Computed values

Within PBEsol, perovskite-phase CaTiO₃ with La occupying 2 of the Ca sites and Sc occupying 2 of the Ti sites in 8 formula units (a single unstressed quasi-random cell) (remark: not checked against measurements; the perovskite cell's tilts and polarity may come from its cation order) is found to have an energy measured from the phase-separated perovskites 0.75 CaTiO₃ + 0.25 LaScO₃ of 57.5 meV per formula unit.